* La2O3, Ge migration by the vacancy mechanism, hexagonal, on La's site, paired with a vacancy of La, charge -2: RPA+ on r²SCAN's orbitals (remark: The lowest form's or the saddle's largest moves, in the smaller cell and then in HSE06, add up to over 0.8 Å, so HSE06's value is less sure; this method missed its lab check) E_m in the (0 0 1) plane 2.21 eV
* ZnTe, B migration by the interstitial mechanism, zinc-blende, charge -1: HSE06 (remark: this method missed its lab check) migration energy E_m for 3D transport 0.79 eV
* zinc-blende BN, Ge_i diffusion, charge state 0: HSE06 (remark: this method missed its lab check) migration energy E_m for 3D transport 6.10 eV
* rutile SnO2, diffusion of oxygen-site chlorine via oxygen vacancies, charge state +1: RPA+ on HSE06's orbitals (remark: The lowest form has the vacancy as far from the guest as the definition allows, so they may repel, and be kept together only by the definition; HSE06's own value at that k-point differs by 0.68 eV from that with the cell's usual sampling, so the defect's levels disperse or its state differs; this method missed its lab check) E_mig for diffusion along [0 0 1] 3.71 eV
* diamond-cubic Ge, H_i diffusion, charge state +1: RPA+ on HSE06's orbitals (remark: The program warned of gap_may_close) migration energy E_m for 3D transport 0.60 eV
* fluorite-type CaF2 (space group Fm-3m, #225), Al_i diffusion, charge state +3: HSE06 (remark: 2 of the search's elastic bands or relaxations gave no result, which could hide a lower path) migration barrier for 3D percolation 1.88 eV
* bixbyite In2O3, diffusion of indium-site hafnium via indium vacancies, charge state -2: RPA+ on r²SCAN's orbitals (remark: this method missed its lab check) migration energy E_m for 3D transport 3.06 eV
* wurtzite GaN (space group P63mc, #186), Sb_i diffusion, charge state +3: HSE06 (remark: In r2SCAN another form that isn't compact lies up to 0.1 eV below the one that the barrier counts from) E_m in the (0 0 1) plane 1.72 eV